Calculated properties

When a (11-20)-oriented Mg5Zn surface [P-6m2] (4.7 Å film) is calculated with PET-OMat-S (machine-learned potential), the surface energy per unit area is 0.70 J/m².